Simulation summary

We ran r²SCAN-D4/SMD//B3LYP-D4 with no outer waters on the reaction [VF2(H2O)4]⁺ + F⁻ ⇌ [VF3(H2O)3] + H2O in aqueous solution (remark: the same calculation in ωB97M-V/SMD missed its lab check; the method's mean absolute error on like measurements is 8.8 log units) and found that its log10 of the binding constant at 25 °C is 20.2. We ran PBEsol (partly with r²SCAN force constants) + T-matrix on a Ga dopant on an Al site in w-aluminium nitride (neutral) (remark: not checked against measurements) and found that its resonant phonon-scattering frequency is 5.2 THz. We ran rev-vdW-DF2 on the reaction Al(CH3)2(Cp)* → Al(CH3)2* + (Cp)* on Al/Co-terminated CoAl(110) (remark: a lower path, on which other bonds change too, may exist; further bonds break past the saddle) and found that its Al-C distance in the transition state (breaking bond) is 2.50 Å, its magnitude of the transition state's imaginary frequency (rigid slab) is 166 cm-1, its net Bader charge on the adsorbate in the transition state is -1.03 e and its zero-point correction to the forward barrier is -0.01 eV. We ran DFT-LDA on wurtzite AlN with In on 41.7% of the cation sites (stress-free, one quasi-random Al28In20N48 cell) (remark: the same calculation in r2SCAN+rVV10 missed its lab check) and found that its optical permittivity perpendicular to c is 5.59 and its optical permittivity along c is 5.87. When the MoOBr3 adsorbate on the mixed molybdenum/nitrogen termination of beta-Mo2N(001) is calculated with detailed balance with unit sticking on RPBE//rev-vdW-DF2 (remark: the same calculation in rev-vdW-DF2 missed its lab check on binding energies), the log10 of the desorption rate constant in s⁻¹ (200 °C) is -17.8, the log10 of the desorption rate constant in s⁻¹ (300 °C) is -11.3 and the log10 of the desorption rate constant in s⁻¹ (400 °C) is -6.8. When one Ru atom on suspended single-layer 1H-MoS2 with a vacancy cluster of one Mo plus its six nearest-neighbour S atoms is calculated with r²SCAN+rVV10 (remark: not checked against measurements; the empty opening is metastable; the atom falls into the opening, which then holds it; leaving the opening costs more), the barrier to pass through the sheet from where it lands is 0.00 eV. When a Si atom (in C3H9Si; bonded to 3 C, and to Si of the surface) of reacted SiMe3(OH) (split into C3H9Si (on Si) and OH (on Si)) on bare (100)-oriented silicon surface with asymmetric dimers in a primitive (2×2) pattern (coverage 0.85 per nm²) is calculated with HSE06 ΔSCF on r²SCAN+rVV10 geometries (remark: not checked against measurements; other products may be lower), the core-level Si 2p3/2 binding-energy shift (relative to Si bonded to O and 3 C in gaseous SiMe3(OH)) is -1.67 eV. We ran TASK on r²SCAN geometries on Si-substituted SnO2 (P42/mnm, Sn-site dopant fraction x = 4.17%, N_Si = 1.1×10²¹ cm⁻³) (periodic array of neutral dopants, at the undoped r2SCAN lattice, no spin-orbit coupling) (remark: not checked against measurements) and found that its dopant scattering potential for electrons (rms matrix element times cell volume, between states 0.65 Å⁻¹ apart and 1.50 eV from the band edge) is 58 eV Å³. When an N atom (in C8H20N2Si; bonded to 2 C and Si, and to Ru of the surface) of reacted SiH2(NEt2)2 (split into C8H20N2Si (on Ru) and 2 × H (on Ru)) on bare Ru(0001) (coverage 0.63 per nm²) is calculated with RPBE ΔSCF on r²SCAN+rVV10 geometries (remark: its lab check passed, but had no case like this; other products may be lower), the core-level N 1s binding energy (from the Fermi level, calibrated to one measured line) is 398.83 eV. We ran transition-state theory on r²SCAN+rVV10 (no better than guessing on published processes) on the initial uptake of Mo(C6H6)2 with no inhibitor on Cu2O(100) model of Cu native oxide with 5.6 bridging OH nm⁻² compared with amorphous SiO2 with 4.1 OH nm⁻² (precursor at 10 Pa) (remark: this method missed its lab check on sticking probabilities; first steps on ideal surfaces, not a film's selectivity; one patch of a glass that a learned potential made; the limits are for a further step that takes 1 s or no time; the slab has a lower form; this approach missed its lab check on selectivity; uptake on SiO2 may be too low; uptake on oxidised Cu may be too low) and found that its lower limit of log10 of the uptake rate on oxidised Cu over that on SiO2 (150 °C) is -6.7, its lower limit of log10 of the uptake rate on oxidised Cu over that on SiO2 (250 °C) is -5.2, its lower limit of log10 of the uptake rate on oxidised Cu over that on SiO2 (350 °C) is -4.4, its upper limit of log10 of the uptake rate on oxidised Cu over that on SiO2 (150 °C) is -1.5, its upper limit of log10 of the uptake rate on oxidised Cu over that on SiO2 (250 °C) is 1.6 and its upper limit of log10 of the uptake rate on oxidised Cu over that on SiO2 (350 °C) is 3.7. We ran r²SCAN+rVV10 on a free-standing (101) film of 10 cation layers cut from polar orthorhombic (Pca21) HfO2 (polar axis c, bare) (remark: not checked against measurements; it may have no barrier to the lower form; only metastable) and found that its mean bond length in cation layer 7 (counted from the polarization's positive face) is 2.117 Å, its mean bond length in cation layer 8 (counted from the polarization's positive face) is 2.123 Å, its mean bond length in cation layer 9 (counted from the polarization's positive face) is 2.101 Å and its mean bond length in cation layer 10 (counted from the polarization's positive face) is 2.063 Å. When an adsorbed Ta atom on Si-terminated Ta2Si(211) (CuAl2 type) (top atoms shifted to the lowest form found in the cut's own cell) is calculated with DFT (PBEsol) (remark: not checked against measurements; this form of the face wouldn't be stable in equilibrium), the effective formation energy (against the bulk, stoichiometric crystal at 300 °C) is 0.71 eV.